Calculated properties

SrLa2In3 [P4/mmm] / r²SCAN / field gradient Vzz (Sr) -0.76 ×10²¹ V/m² / field gradient's asymmetry (Sr) 0.00 / quadrupole coupling size (Sr) 5.60 MHz / highest NQR line (Sr) 0.934 MHz / field gradient Vzz (La) 3.61 ×10²¹ V/m² / field gradient's asymmetry (La) 0.00
inverse spinel Ni2FeS4 [Imma, No. 74] / r²SCAN / field gradient Vzz (Fe) -7.52 ×10²¹ V/m² / field gradient's asymmetry (Fe) 0.17
Ba3Y2MoO9 [Immm] / r²SCAN / field gradient Vzz (Mo) 2.39 ×10²¹ V/m² / field gradient's asymmetry (Mo) 0.66 / quadrupole coupling size (Mo) 1.27 MHz / highest NQR line (Mo) 0.357 MHz
triclinic C13H12AgN3S2 [P-1, No. 2] / r2SCAN+rVV10 / field gradient Vzz (Ag) 5.40 ×10²¹ V/m² / field gradient's asymmetry (Ag) 0.53
VFe2Co [P4/mmm] / r²SCAN / field gradient Vzz (V) 0.14 ×10²¹ V/m² / field gradient's asymmetry (V) 0.00 / quadrupole coupling size (V) 0.179 MHz / highest NQR line (V) 0.038 MHz / field gradient Vzz (Fe) -1.16 ×10²¹ V/m² / field gradient's asymmetry (Fe) 0.63
orthorhombic CsMnPO4 [Pna21, No. 33] / r2SCAN+U / field gradient Vzz (Cs) 6.55 ×10²¹ V/m² / field gradient's asymmetry (Cs) 0.66 / quadrupole coupling size (Cs) 0.543 MHz / highest NQR line (Cs) 0.111 MHz / field gradient Vzz (Mn) 1.26 ×10²¹ V/m² / field gradient's asymmetry (Mn) 0.14
YMnFeO5 [Pbam] / r2SCAN+U / field gradient Vzz (Fe) 5.98 ×10²¹ V/m² / field gradient's asymmetry (Fe) 0.03
Cs2Sr2BiSb [P4mm] / r2SCAN+rVV10 / field gradient Vzz (Sr) 3.17 ×10²¹ V/m² / field gradient's asymmetry (Sr) 0.42 / quadrupole coupling size (Sr) 23.4 MHz / highest NQR line (Sr) 3.84 MHz / field gradient Vzz (Bi) 9.72 ×10²¹ V/m² / field gradient's asymmetry (Bi) 0.00
tetragonal SrGeN [P4/nmm, No. 129] / r²SCAN / field gradient Vzz (Sr) 2.56 ×10²¹ V/m² / field gradient's asymmetry (Sr) 0.00 / quadrupole coupling size (Sr) 18.9 MHz / highest NQR line (Sr) 3.14 MHz / field gradient Vzz (Ge) -19.4 ×10²¹ V/m² / field gradient's asymmetry (Ge) 0.00
Cu2GaSe2S [Cc] / r²SCAN / field gradient Vzz (Ga) -2.69 ×10²¹ V/m² / field gradient's asymmetry (Ga) 0.80 / quadrupole coupling size (Ga) 11.1 MHz / highest NQR line (Ga) 6.12 MHz / field gradient Vzz (S) 5.60 ×10²¹ V/m² / field gradient's asymmetry (S) 0.12
tetragonal Fr3LuF6 [I4/m, No. 87] / r²SCAN / field gradient Vzz (Lu) 1.76 ×10²¹ V/m² / field gradient's asymmetry (Lu) 0.00 / quadrupole coupling size (Lu) 148 MHz / highest NQR line (Lu) 31.8 MHz
tetragonal Li2TlAlO4 [I-42m, No. 121] / r²SCAN / field gradient Vzz (Li) 0.065 ×10²¹ V/m² / field gradient's asymmetry (Li) 0.00 / quadrupole coupling size (Li) 0.063 MHz / highest NQR line (Li) 0.031 MHz / field gradient Vzz (Tl) 22.4 ×10²¹ V/m² / field gradient's asymmetry (Tl) 0.00
tetragonal Sr2CoFeO6 [I4/mmm, No. 139] / r2SCAN+U / field gradient Vzz (Sr) -1.34 ×10²¹ V/m² / field gradient's asymmetry (Sr) 0.00 / quadrupole coupling size (Sr) 9.86 MHz / highest NQR line (Sr) 1.64 MHz / field gradient Vzz (Co) 9.88 ×10²¹ V/m² / field gradient's asymmetry (Co) 0.00
tetragonal Y3Cu2 [P4/mbm, No. 127] / r²SCAN / field gradient Vzz (Cu) 6.08 ×10²¹ V/m² / field gradient's asymmetry (Cu) 0.74 / quadrupole coupling size (Cu) 32.3 MHz / highest NQR line (Cu) 17.6 MHz
rhombohedral SrCa2Zn2In2 [R-3m, No. 166] / r²SCAN / field gradient Vzz (In) 3.69 ×10²¹ V/m² / field gradient's asymmetry (In) 0.00 / quadrupole coupling size (In) 68.8 MHz / highest NQR line (In) 11.5 MHz
tetragonal CaFeZnP [P4/nmm, No. 129] / r²SCAN / field gradient Vzz (Ca) -1.95 ×10²¹ V/m² / field gradient's asymmetry (Ca) 0.17 / quadrupole coupling size (Ca) 1.92 MHz / highest NQR line (Ca) 0.411 MHz / field gradient Vzz (Fe) 1.13 ×10²¹ V/m² / field gradient's asymmetry (Fe) 0.63
tetragonal ScTa2Ir9 [P4/mmm, No. 123] / r²SCAN / field gradient Vzz (Sc) 0.78 ×10²¹ V/m² / field gradient's asymmetry (Sc) 0.00 / quadrupole coupling size (Sc) 4.13 MHz / highest NQR line (Sc) 0.884 MHz / field gradient Vzz (Ta) -1.64 ×10²¹ V/m² / field gradient's asymmetry (Ta) 0.00
ZrPd6Pt [P4/mmm] / r²SCAN / field gradient Vzz (Zr) -3.31 ×10²¹ V/m² / field gradient's asymmetry (Zr) 0.00 / quadrupole coupling size (Zr) 14.1 MHz / highest NQR line (Zr) 4.23 MHz
monoclinic Mg4NF5 [C2/m, No. 12] / r²SCAN / field gradient Vzz (N) -1.35 ×10²¹ V/m² / field gradient's asymmetry (N) 0.49 / quadrupole coupling size (N) 0.669 MHz / highest NQR line (N) 0.584 MHz
α-Y2NCl3 / r²SCAN / field gradient Vzz (Y) 9.83 ×10²¹ V/m² / field gradient's asymmetry (Y) 0.50 / field gradient Vzz (N) -0.98 ×10²¹ V/m² / field gradient's asymmetry (N) 0.43 / quadrupole coupling size (N) 0.486 MHz / highest NQR line (N) 0.417 MHz
tetragonal Sc4MgPd5 [P4/mmm, No. 123] / r²SCAN / field gradient Vzz (Mg) 0.16 ×10²¹ V/m² / field gradient's asymmetry (Mg) 0.00 / quadrupole coupling size (Mg) 0.773 MHz / highest NQR line (Mg) 0.232 MHz
Zr6MoZn5 [Cmmm] / r²SCAN / field gradient Vzz (Mo) -1.18 ×10²¹ V/m² / field gradient's asymmetry (Mo) 0.07 / quadrupole coupling size (Mo) 0.629 MHz / highest NQR line (Mo) 0.189 MHz
orthorhombic SrP5 [Pnma, No. 62] / r²SCAN / field gradient Vzz (Sr) -3.07 ×10²¹ V/m² / field gradient's asymmetry (Sr) 0.39 / quadrupole coupling size (Sr) 22.6 MHz / highest NQR line (Sr) 3.72 MHz
monoclinic C4H8F2O6Pb2S2 [C2/c, No. 15] / r2SCAN+rVV10 / field gradient Vzz (Pb) 7.82 ×10²¹ V/m² / field gradient's asymmetry (Pb) 0.57 / field gradient Vzz (S) -2.97 ×10²¹ V/m² / field gradient's asymmetry (S) 0.13 / quadrupole coupling size (S) 4.98 MHz / highest NQR line (S) 2.50 MHz